Calculated properties

Compound	Case	Theory	Remark	Result
a-InGaZnO4 at a low density of 5.24 g/cm³	O atom (bonded to 1 In and 2 Ga; 2.98 Å from the defect) at an O vacancy (charge 0; the missing O was bonded to 2 Ga and 1 Zn; nearest metals Ga at 1.4 Å, Ga at 1.6 Å, Zn at 2.2 Å, Ga at 3.3 Å and In at 3.3 Å)	r²SCAN	such values missed their lab check; a learned potential made the glass	electric quadrupole coupling constant C_Q of the O-17 nucleus 3.80 MHz; η (EFG) 0.44
α-quartz SiO2	defect pair of a F-on-O substitution and an Al-on-Si substitution, charge +1, spin 1/2, about C1 symmetry, nucleus: O with 1 Si at 1.63 Å and 1 Al at 1.70 Å, 2.62 Å from the atom with the most spin	r²SCAN on HSE06 geometries	HSE06, which gave the structure, may spread the hole too far	electric quadrupole interaction constant eQV_zz/h of O-17 5.11 MHz; ∫(ρ↑ − ρ↓) dV over the atom's Voronoi cell 0.276 electrons